When the band of the O-H stretch of OH bonded to Si (2 modes per cell) at the reacting site before the step O-H* + SiMe3(OEt) → O-SiMe2(OEt)* + CH4 on amorphous SiO2 with 4.1 OH/nm² (in-plane cell area of 1.5 nm²) is calculated with DFT (PBEsol) (remark: not checked against measurements; one small patch, and a learned potential made the glass), the out-of-plane IR intensity per cell is 67 km/mol.